When 2H-MoS2 (P63/mmc) with Nb on 2% of the Mo sites (3.7×10²⁰ cm⁻³) (bulk layered crystal, periodic array of neutral dopants, at the undoped r2SCAN+rVV10 lattice, no spin-orbit coupling) is calculated with TASK on r2SCAN+rVV10 geometries (remark: not checked against measurements), the energy of the conduction valley at K relative to the valley between Γ and K (undoped host) is -0.072 eV and the change on doping in the energy of the conduction valley at K relative to the valley between Γ and K is 0.009 eV.